Simulation summary

* Y3Ga2SnGe (Cm): r2SCAN+SOC theoretical band gap Eg 0.00 eV
* Mg2ZnCdO4 (P1), Cm-ordered: SevenNet-0 (machine-learned potential) ΔE vs. C2/m order 0.313 meV/atom
* ZrV2C (Cmcm): GGA-PBEsol reflectivity R(λ = 589 nm) 48.94 %, optical constant n at 589 nm 3.829, Im(ñ) at 589 nm 2.583, optical constant n at 193 nm 1.578, Im(ñ) at 193 nm 2.593
* NaTe (Pbam): PBEsol+D3(BJ) (remark: doubtful: the gap is so narrow that the bands may be crossed or inverted) theoretical direct band gap 0.078 eV